DFT results

- CsAu3S2 (P-3m1), Cl substituting for S, 1 in 12: r2SCAN computed largest energy gap near the Fermi level 1.544 eV, computed gap between the highest occupied and lowest unoccupied levels 0.257 eV
- La2Pt4CuSi3 (C222), Ru(Pt) (site 1 of 3), substituted fraction x = 1/12: BEEF-vdW N(E) within ~0.4 eV of EF 0.518 states/eV per atom
- VPdS2 (P-6m2), (11-20)-oriented surface, slab thickness = 4.6 Å: r2SCAN average nearest-neighbor distance ⟨dNN⟩ 2.257 Å, separation of the film's two opposite outermost atomic planes 3.415 Å, shortest interatomic contact 2.230 Å
- MgCd2Zn3Se6 (P3m1), V(Cd)^{×} (site 2 of 2), simulation box of 36 atoms: r2SCAN average outward relaxation of the first-neighbor shell around the defect -0.232 Å, maximum change in position of a host atom 0.275 Å
- Fe3Al (I4/mmm): HSE06 (remark: doubtful: the run may have ended in a false, metastable or unconverged electronic or spin state) net magnetic moment μ 1.99 μ_B/atom; vs measured: Fe3Al (Fm-3m): saturation moment per atom = 1.3 μB
- MgPdGa, slab cut parallel to the (10-10) plane, ≈8-Å-thick layer with the outermost Ga substituted by Y, indices in the ordered crystal's lattice basis: r2SCAN N(E) within ~0.2 eV of EF 0.488 states/eV per atom
- Y5Ir2 (C2/c), (001)-oriented surface, slab thickness = 3.5 Å: PBEsol work function Φ 2.79 eV
- Ta3Ir5 (Cmmm), Ir(Ta)^{×} (next to 10 Ir and 2 Ta), simulation box of 32 atoms: HSE06 N(E) within ~0.4 eV of EF 0.438 states/eV per atom
- ordered Cd0.5Zn0.5Se0.875Te0.125 (P3m1), Ag(Cd) (site 3 of 4), substituted fraction x = 1/12: HSE06 computed largest energy gap near the Fermi level 0.607 eV, computed gap between the highest occupied and lowest unoccupied levels 0.000 eV
- FeIr3 (Pm-3m), Pt substituting for Ir, 8.33% Pt: optB86b-vdW+SOC (remark: doubtful) total spin magnetic moment of the cell 11.43 μB, maximum atom-resolved spin moment 2.496 μB
- SnO (P212121), (010)-oriented surface, slab thickness = 8.2 Å: r2SCAN E_vac − E_VBM 5.42 eV; vs measured: SnO (P4/nmm): ionisation energy = 4.65 eV (film, p-type, measured in air, photoelectron spectroscopy in air)
- VTaO4 (P2/c), neutral vanadium on the Ta site, simulation box of 24 atoms: HISS computed gap between the highest occupied and lowest unoccupied levels 2.353 eV, total spin magnetic moment of the cell 8 μB, maximum atom-resolved spin moment 1.669 μB
- CoCu5Sn6 (R-3): PET-OMat-S (machine-learned potential) compression modulus 82 GPa
- Cs2WO2F4 (C2/m), (010)-oriented surface, slab thickness = 6.1 Å: MACE-MPA-0+D3(BJ) (machine-learned potential) surface energy γ 0.38 J m-2
- Rb2AcOsO6 (Fm-3m): PBEsol softest optical mode frequency at q = 0 (negative if unstable) 87.34 1/cm
- Sc5As4Se (C2/m), Bi(As) (site 2 of 2), substituted fraction x = 1/12: HSE06 N(E) within ~0.4 eV of EF 0.185 states/eV per atom